DFT results

Task: estimate the DFT-r2SCAN result for an extra Cu atom in amorphous TiSi (relaxed from the largest voids, mean over sites) (remark: a learned potential made the glass).
Answer: Cu Bader charge in the transition state for the lowest-barrier migration hop -0.74 e, volume assigned to copper by Bader partitioning at the transition state of the lowest-activation-energy hop 15.0 Å³, magnetic moment of Cu at the easiest hop's saddle 0.0 Bohr magnetons and distance from Cu to its nearest atom at the easiest hop's saddle 2.23 angstrom

Task: estimate the LAK on r2SCAN geometries result for a Ga atom (bonded to 4 O; 3.88 Å from the defect) at an O vacancy (charge +2; the missing O was bonded to 1 In and 2 Zn; nearest metals Zn at 1.9 Å, Zn at 2.3 Å, In at 2.4 Å, Zn at 3.3 Å and In at 3.3 Å) in a-InGaZnO$_4$ model prepared by cooling at 270 K/ps (remark: such values missed their lab check; a learned potential made the glass).
Answer: C_Q(⁷¹Ga) 19.9 MHz

Q: What does rev-vdW-DF2 give for dissociation of adsorbed BBB into B2* and B* on Al-terminated Al$_3$Ta(110) (remark: not checked against measurements)?
A: The Δ$_r$E for separately adsorbed species is 0.98 eV.

Q: What does RPBE give for Mo on Si's site in NiSi [Pnma] (remark: not checked against measurements)?
A: The formation energy above that of the most favorable Mo site, at the Ni-rich extreme where the formation energy of a native defect falls to zero is 0.26 eV, the formation energy above that of the most favorable Mo site, at the Si-rich extreme where the formation energy of a native defect falls to zero is 4.01 eV and the E$_f$ − E$_f$,min for Mo sites at mid-range chemical potentials is 2.14 eV.

Task: estimate the DFT-r2SCAN result for a $\mathrm{Ir_{Al}}$ center in hexagonal Al$_3$Ir [P6$_3$/mmc, #194] (2b sublattice of Al) (remark: the lattice has imaginary phonons in one or more functionals).
Answer: relaxation volume in a 192-site supercell 5.2 Å³, shortest defect–Al distance 2.54 angstrom and Bader net charge of the iridium atom forming the defect -3.47 e

Task: estimate the rev-vdW-DF2 result for HCHO(a) → CH$_2$(a) + O(a) on the Ni(111) facet.
Answer: transition-state C–O bond length for the bond being broken 1.80 angstrom, ν$_{imag}$ of the transition state (magnitude, slab frozen) 526 cm⁻¹, q$_{Bader}$(ads) at the TS -0.86 e and ZPVE correction to the forward barrier height -0.09 eV

Task: estimate the RPBE on r2SCAN geometries result for interstitial Cu in W2C [P-31m] (remark: not checked against measurements).
Answer: dissolution energy of Cu, referenced to bulk Cu 3.46 eV

Task: estimate the harmonic transition-state theory on RPBE//rev-vdW-DF2 result for WO$_2$Cl$_2$(a) → WOCl$_2$(a) + O(a) on the W(110) facet (remark: the saddle has no imaginary mode on a rigid slab; it probably has a faster way to split; further bonds break past the saddle).
Answer: log10 of the backward rate constant in site⁻¹ s⁻¹ at 300 °C and unit coverages 4.4 and log10 γ at 300 °C, γ = reaction probability per gas-surface collision 0.0

Q: What does r2SCAN-D4//ωB97X-D3(BJ) give for the gas-phase ion-pair formation e⁻ + ZnEt(OEt) → Zn(OEt)⁻ + C2H5⁺ + e⁻ (remark: not checked against measurements)?
A: The 0 K thermochemical threshold energy is 9.40 eV.

Task: estimate the B2GP-PLYP-D3(BJ)//ωB97X-D3(BJ) result for the gas-phase dissociative ionization e⁻ + Sn(OH)(OiPr) → Sn(OH) + OiPr⁺ (rearranged) + 2 e⁻ (remark: not checked against measurements).
Answer: 0 K thermochemical threshold energy 9.27 eV

Q: What does r2SCAN-D4/SMD//B3LYP-D4 give for the wet-etch step in which aqueous HF$_2$⁻ breaks the Si-Sn bond of the SiGeSn cluster model Si(OH)$_3$-SnH$_3$ (3 added explicit waters, c(etchant) = 1 mol/L, along the associative path) (remark: this method missed its lab check)?
A: The ΔG‡ at 25 °C (maximum rise in G from the reactants or any prior minimum) is 36.5 kJ/mol and the log₁₀(k$_{TST}$/s⁻¹) per bond (25 °C, [etchant] = 1 M) is 6.4.

Task: estimate the rev-vdW-DF2//r2SCAN+rVV10 result for the reaction [C6H5N]H* + Ru(EtCp)2 → [C6H5N]Ru(EtCp)* + EtCpH (Ru(EtCp)2 = bis(ethylcyclopentadienyl)ruthenium) at a full inhibitor layer of aniline (bound by aniline + OH* → C6H6N* + H2O; 2.7 per nm²) on a-TiO$_2$ with an OH site density of 4.1 sites/nm² (supercell area of 1.46 nm²) (remark: not checked against measurements; one patch of a glass that a learned potential made; the separated products may be too high).
Answer: reaction energy from the separated reactants to the separated products 1.37 eV